Calculations on bis(ethylcyclopentadienyl)ruthenium adsorbed on a full inhibitor layer of butanethiol (bound by BuSH → C4H9S* + ½ H2; 5.9 per nm²) on clean copper (100) surface (A = 1.01 nm², P = 10 Pa) with transition-state theory on rev-vdW-DF2//r2SCAN+rVV10 (remark: not checked against measurements; crowded by its periodic images; with estimated vibrations) yield a log10 θ<sub>eq</sub> of the intact molecule at 250 °C, neglecting reactions of -9.0.

Calculations on MoCl5 adsorbed on a full inhibitor layer of butanethiol (bound by BuSH → C4H9S* + ½ H2; 5.3 per nm²), less one molecule per cell, on W(110)-(2×1)-O (0.5 ML, threefold hollow sites) (A = 1.70 nm², P = 10 Pa) with transition-state theory on rev-vdW-DF2//r2SCAN+rVV10 (remark: not checked against measurements; each molecule is taken to wait as the bound ion; the adsorbed precursor is ionized, so this holds only at about one per cell; the reference layer relaxed to a lower form; with estimated vibrations) yield a log10 θ<sub>eq</sub> of the intact molecule at 400 °C, neglecting reactions of -3.4.

Calculations on tricarbonyl(cycloheptatriene)molybdenum adsorbed on amorphous HfO<sub>2</sub> with 6.7 OH/nm² (A = 1.19 nm², P = 10 Pa) with transition-state theory on HSE06-D3(BJ)//r2SCAN+rVV10 (remark: not checked against measurements; one patch of a glass that a learned potential made) yield a log10 θ<sub>eq</sub> of the intact molecule at 250 °C, neglecting reactions of -1.8.

With transition-state theory on r2SCAN+rVV10, we obtain for (2,4-dimethylpentadienyl)(ethylcyclopentadienyl)ruthenium adsorbed on a full inhibitor layer of ethanol (bound by EtOH → C2H5O* + ½ H2; 5.7 per nm²) on clean ruthenium (0001) surface (A = 1.57 nm², P = 10 Pa) (remark: not checked against measurements; with estimated vibrations) a log10 θ<sub>eq</sub> of the intact molecule at 250 °C, neglecting reactions of -10.0.